Simulation summary

Q: What does r2SCAN with HSE06 band edges give for a S self-interstitial in rock salt CaS (space group Fm-3m, cubic) (under the most favorable growth conditions for the defect)?
A: The defect formation energy E^f for a mid-gap Fermi level is 2.11 eV.

Task: estimate the r2SCAN with HSE06 band edges result for F substituting for O in y-O7Si2Y2 (crystallographic site 4f, (x, y, z) = (0.33, 0.08, 0.59)) (remark: further charges may be stable).
Answer: (−/+) CTL above the VBM 5.10 eV and (−/+) CTL below the CBM 1.97 eV